compound; space group; system; functional; remark; result
AuAg4In; P3m1; -; PBEsol; -; lowest zone-centre optic mode frequency (negative when imaginary) 35.41 1/cm
SnSi4C; Cm; neutral C vacancy (next to 4 Si), 36-atom cell; MS2; -; DOS near EF (about ±0.4 eV) 0.172 states/eV per atom
PbSnTe2; Amm2; atomically thin sheet, 2-layer-thick film; LDA; -; hole effective mass (harmonic mean over directions) 0.110 m0
Fe6CrMo2Mn3; Immm; -; r2SCAN; doubtful; "ΔE_mix vs. Fm-3m Fe2CrMn and Fm-3m Fe2MoMn 6.467 meV per atom; Poisson's ratio (Hill) 0.323; polycrystalline P-wave velocity 4.728 km/s; transverse sound velocity vt of the polycrystalline aggregate 2.418 km/s; θD from the mean sound velocity 347.9 K"